{"compound": "KClF6", "space_group": "R-3", "method": "GGA-PBEsol", "remark": "without LO-TO splitting", "highest optical phonon frequency at Γ [cm-1]": 583}
{"compound": "downeyite (SeO2)", "system": "[110]–[001] shear strain: +0.75%", "method": "rVV10", "remark": "without LO-TO splitting", "highest optical phonon frequency at Γ [cm-1]": 867}
{"compound": "BiSb3O8", "space_group": "C2", "method": "r2SCAN meta-GGA", "remark": "without LO-TO splitting", "highest optical phonon frequency at Γ [cm-1]": 788}
{"compound": "VZrPtS6", "space_group": "P3m1", "method": "rVV10", "remark": "without LO-TO splitting", "highest optical phonon frequency at Γ [cm-1]": 349}
{"compound": "BaHfV2O8", "space_group": "P-3m1", "system": "-1% biaxial strain in the (10-10) plane", "method": "GGA-PBEsol", "remark": "without LO-TO splitting", "highest optical phonon frequency at Γ [cm-1]": 977}
{"compound": "CsRbCa2As2", "space_group": "P4mm", "method": "GGA-PBEsol", "remark": "without LO-TO splitting", "highest optical phonon frequency at Γ [cm-1]": 219}
{"compound": "CaYCuZn", "space_group": "F-43m", "method": "HSEsol", "remark": "without LO-TO splitting", "highest optical phonon frequency at Γ [cm-1]": 207}
{"compound": "Sr2SI2", "space_group": "P-3m1", "method": "PET-OMAD-S+D3(BJ) (machine-learned potential)", "remark": "without LO-TO splitting", "highest optical phonon frequency at Γ [cm-1]": 223}
{"compound": "Cu3Zr2Si", "space_group": "R-3m", "method": "GGA-PBEsol", "remark": "without LO-TO splitting", "highest optical phonon frequency at Γ [cm-1]": 324}
{"compound": "Nb2FePb3O9", "space_group": "P-3m1", "method": "GGA-PBEsol", "remark": "without LO-TO splitting", "highest optical phonon frequency at Γ [cm-1]": 762}
{"compound": "CdGaCsBr6", "space_group": "P312", "method": "MACE-MPA-0 (machine-learned potential)", "remark": "without LO-TO splitting", "highest optical phonon frequency at Γ [cm-1]": 190}
{"compound": "ordered Ta0.5Nb0.5BiO5", "space_group": "Amm2", "method": "HSE06 hybrid DFT", "remark": "without LO-TO splitting", "highest optical phonon frequency at Γ [cm-1]": 939}
{"compound": "Pt2Zn2Sn", "space_group": "P-3m1", "method": "SevenNet-0 (machine-learned potential)", "remark": "without LO-TO splitting", "highest optical phonon frequency at Γ [cm-1]": 183}
{"compound": "tetragonal YC2", "space_group": "I4/mmm", "method": "r2SCAN meta-GGA", "remark": "without LO-TO splitting", "highest optical phonon frequency at Γ [cm-1]": 1679}
{"compound": "ordered K0.5Na0.5MgAs", "space_group": "P4mm", "method": "PET-OMAD-S (machine-learned potential)", "remark": "without LO-TO splitting", "highest optical phonon frequency at Γ [cm-1]": 300}
{"compound": "GaW2C", "space_group": "P6_3/mmc", "system": "under 4.5 GPa", "method": "MACE-MPA-0 (machine-learned potential)", "remark": "without LO-TO splitting", "highest optical phonon frequency at Γ [cm-1]": 416}
{"compound": "MgSc2GeO6", "space_group": "P-3m1", "system": "+1.6% biaxial strain in the (0001) plane", "method": "GAM", "remark": "without LO-TO splitting", "highest optical phonon frequency at Γ [cm-1]": 721}
{"compound": "KFrI2", "space_group": "R-3m", "method": "HSE06 hybrid DFT", "remark": "without LO-TO splitting", "highest optical phonon frequency at Γ [cm-1]": 97}
{"compound": "RhTi2", "space_group": "I4/mmm", "system": "ε_biax = -2.4% in the (001) plane", "method": "GGA-PBEsol", "remark": "without LO-TO splitting", "highest optical phonon frequency at Γ [cm-1]": 349}
{"compound": "LaClBrI", "space_group": "R3m", "method": "DFT-LDA", "remark": "without LO-TO splitting", "highest optical phonon frequency at Γ [cm-1]": 290}
{"compound": "Al4PNSb2", "space_group": "P-4m2", "method": "HSE06 hybrid DFT", "remark": "without LO-TO splitting", "highest optical phonon frequency at Γ [cm-1]": 470}
{"compound": "Na2GeN2", "space_group": "I4/mmm", "system": "ε_biax = +0.75% in the (100) plane", "method": "SOGGA", "remark": "without LO-TO splitting", "highest optical phonon frequency at Γ [cm-1]": 948}
{"compound": "ZnHg2Be3S6", "space_group": "P3m1", "method": "r2SCAN meta-GGA", "remark": "without LO-TO splitting", "highest optical phonon frequency at Γ [cm-1]": 647}
{"compound": "Nb2TaSi2C5", "space_group": "P3m1", "method": "HSEsol", "remark": "without LO-TO splitting", "highest optical phonon frequency at Γ [cm-1]": 828}
{"compound": "Rb2Ca2SbBi", "space_group": "P4mm", "method": "r2SCAN meta-GGA", "remark": "without LO-TO splitting", "highest optical phonon frequency at Γ [cm-1]": 194}
{"compound": "ordered In0.2Ga0.8P0.4As0.6", "space_group": "R3m", "system": "ε_biax = -1.2% in the (0001) plane", "method": "GGA-PBEsol", "remark": "without LO-TO splitting", "highest optical phonon frequency at Γ [cm-1]": 371}
{"compound": "RuTi5", "space_group": "Cmmm", "system": "uniaxial strain ∥ [100]: +3%", "method": "r2SCAN meta-GGA", "remark": "without LO-TO splitting", "highest optical phonon frequency at Γ [cm-1]": 255}
{"compound": "L12 Mn3Ge", "space_group": "Pm-3m", "system": "-2% biaxial strain in the (001) plane", "method": "r2SCAN meta-GGA", "remark": "without LO-TO splitting", "highest optical phonon frequency at Γ [cm-1]": 281}
{"compound": "Co3ZrB", "space_group": "Pm-3m", "system": "at the lattice parameters of ZrRh3B", "method": "MACE-MPA-0 (machine-learned potential)", "remark": "without LO-TO splitting", "highest optical phonon frequency at Γ [cm-1]": 460}
{"compound": "MgCd3Zn2S6", "space_group": "P3m1", "method": "PET-MAD-S 1.6 (machine-learned potential)", "remark": "without LO-TO splitting", "highest optical phonon frequency at Γ [cm-1]": 397}
{"compound": "Ta2C", "space_group": "R-3m", "method": "GGA-PBEsol", "remark": "without LO-TO splitting", "highest optical phonon frequency at Γ [cm-1]": 687}
{"compound": "HPbSeCl", "space_group": "C2/m", "method": "DFT-LDA", "remark": "without LO-TO splitting", "highest optical phonon frequency at Γ [cm-1]": 2216}